DFT results

compound, theory, remark, reaction enthalpy at 298 K [eV]
reaction MoO2I2(g) + 7/3 BH3(g) → Mo(s) + 1/3 BI3(g) + 2 BH2OH(g) + HI(g), ωB97M-V with measured sublimation enthalpies, this method missed its lab check, -4.48